Simulation summary

When ordered Cd$_{0.8}$Zn$_{0.2}$Se in R3m is calculated with AMSET without the carriers' screening of phonons (r²SCAN's bands fitted to HSE06's, with spin-orbit coupling), the electron mobility at 300 K (AMSET) is 392 cm²/Vs, the AMSET-calculated power factor (PF) at 300 K, maximised over electron concentration is 2.7 μW/(cm K²), the AMSET thermopower at n = 10¹⁹ cm⁻³ and T = 300 K is -84 μV/K, the peak n-type ZT at 300 K with an assumed lattice thermal conductivity is 0.07, the electron drift mobility along the second-best axis at T = 300 K from AMSET is 413 cm²/Vs and the inverse electron lifetime due to polar phonons in the impurity-free crystal at 300 K is 34.5 per ps.